First-principles data

At the r2SCAN + harmonic transition-state theory level, ordinary Si–O bond in the vicinity of the interface of amorphous Y2O3 on amorphous SiO2 (0.7 Å into the amorphous SiO2 from interface 1, total charge 0, reaction: among the atoms of Si-O + a free H atom, a step that breaks Y-O, Y-O and Si-O and forms Y-O, Y-O, Y-O and O-H) (remark: one path at one site in one model; a more direct path may be much lower; an end point may not be fully relaxed; may include a change elsewhere in the stack; only H's modes are counted; no tunnelling; not checked against measurements) shows a kinetic isotope effect on the forward rate, hydrogen over deuterium (at 125 °C) of 1.3, a kinetic isotope effect on the forward rate, hydrogen over deuterium (at 400 °C) of 1.4, a kinetic isotope effect on the reverse rate, hydrogen over deuterium (at 125 °C) of 7.3 and a kinetic isotope effect on the reverse rate, hydrogen over deuterium (at 400 °C) of 3.2.